Computed values

crystal	space group	system	functional	remark	result
ordered BaMg<sub>2</sub>Si<sub>1.5</sub>Ge<sub>0.5</sub>O<sub>7</sub>	Pm	-	DFT-PBEsol	-	hole mass (harmonic mean over directions) 4.151 m_e
Cu<sub>2</sub>GaO<sub>4</sub>Sc	P-3m1	-	LDA+U	-	hole mass (harmonic mean over directions) 2.421 m_e
Cd<sub>4</sub>Se<sub>5</sub>Sn	I-4	keeping the Cd<sub>4</sub>ZnSe<sub>5</sub> lattice	DFT (LDA)	-	hole mass (harmonic mean over directions) 3.721 m_e
ordered Rb<sub>0.5</sub>Cs<sub>0.5</sub>ScS<sub>2</sub>	P-6m2	-	DFT-PBEsol	-	hole mass (harmonic mean over directions) 0.586 m_e
La<sub>2</sub>MgO<sub>6</sub>Si	R-3	(0001)-plane biaxial strain: -3.6%	DFT-HSE06	doubtful	hole mass (harmonic mean over directions) 1.743 m_e
AlH<sub>5</sub>Na<sub>2</sub>	P4/mmm	(110)-plane biaxial strain: +3.6%	AM05	-	hole mass (harmonic mean over directions) 0.956 m_e; energy relative to the unstrained cell 4.778 meV/atom; mean in-plane stress, positive in tension 1.644 GPa
scandium chloride	P2<sub>1</sub>/c	at a pressure of 8 GPa	rev-vdW-DF2	-	hole mass (harmonic mean over directions) 0.884 m_e
PbCd3SeTe3	R3m	-	DFT-PBEsol	-	hole mass (harmonic mean over directions) 1.370 m_e
ordered ZrS<sub>1.5</sub>Se<sub>0.5</sub>	Pm	-	DFT (LDA)	-	hole mass (harmonic mean over directions) 0.682 m_e
Ba<sub>2</sub>BrH<sub>3</sub>	P-3m1	-	DFT-HSE06	doubtful	hole mass (harmonic mean over directions) 0.407 m_e
Cu3TaS3Te	R3m	+2% uniaxial strain along [1-100], other dimensions held	SCAN+rVV10	-	hole mass (harmonic mean over directions) 0.661 m_e
Cl<sub>6</sub>SnZn	P3	-	DFT-r2SCAN	-	hole mass (harmonic mean over directions) 1.939 m_e; energy relative to the R-3 order 12.39 meV/atom
Ca2CrO3Br	P4/nmm	-	HSE06+D3(BJ)	not the ground state	hole mass (harmonic mean over directions) 3.563 m_e; largest spin moment on one atom 2.451 μB
BaBi<sub>2</sub>O<sub>6</sub>	C2/c	-	DFT-PBEsol	doubtful: it relaxed to a cell whose proportions differ from the given one's by over 8%	hole mass (harmonic mean over directions) 2.056 m_e
PbTi2GeO6	Fm-3m	at 8 GPa	rMS-RPBEl	-	hole mass (harmonic mean over directions) 0.422 m_e
Br<sub>8</sub>C<sub>10</sub>N<sub>2</sub>	P2<sub>1</sub>/c	at a pressure of 3 GPa	r²SCAN+D3(BJ)-ATM	doubtful	hole mass (harmonic mean over directions) 2.475 m_e
post-aragonite strontium carbonate	Pmmn	-	mTASK	doubtful	hole mass (harmonic mean over directions) 1.802 m_e
C<sub>10</sub>H<sub>4</sub>Br<sub>2</sub>N<sub>4</sub>S<sub>4</sub>	P2<sub>1</sub>/c	-	rVV10	-	hole mass (harmonic mean over directions) 1.169 m_e
CFN	Imm2	at a pressure of 2 GPa	rSCAN	-	hole mass (harmonic mean over directions) 2.662 m_e
In3Ga2AlP6	Pm	+6.75% shear strain between [010] and [100]	DFT-PBEsol	-	hole mass (harmonic mean over directions) 0.209 m_e; energy relative to the unstrained cell 16.75 meV/atom; shear stress 3.506 GPa
Al<sub>6</sub>As<sub>3</sub>GaP<sub>4</sub>	R3m	+1.6% biaxial strain parallel to (0001), zero out-of-plane strain	DFT-PBEsol	-	hole mass (harmonic mean over directions) 0.276 m_e; energy relative to the unstrained cell 6.446 meV/atom; mean in-plane stress, positive in tension 2.958 GPa
AlC<sub>4</sub>LiN<sub>4</sub>	P-43m	-	DFT-r2SCAN	doubtful	hole mass (harmonic mean over directions) 7.934 m_e
ordered Ge<sub>0.125</sub>Si<sub>0.875</sub>	Cm	-	GFN1-xTB (tight binding)	-	hole mass (harmonic mean over directions) 0.280 m_e
C<sub>2</sub>H<sub>12</sub>Ga<sub>2</sub>N<sub>2</sub>	P2<sub>1</sub>/c	-	rVV10	doubtful	hole mass (harmonic mean over directions) 2.177 m_e